Calculated properties

crystal	case	theory	remark	ionic polarization from formal charges [μC/cm²]
rutile TiO2 supercell (8 formula units) with 1 Gd and 1 Ta substituting for Ti atoms	most stable ordering identified (P1), optimized at zero stress, undistorted rutile axes labeled so that a ≤ b	DFT (LDA)	not checked against measurements; the cell is polar, so this may be a frozen ferroelectric's response; undoped rutile TiO2 comes out much too soft; includes local shifts around the defects	5.0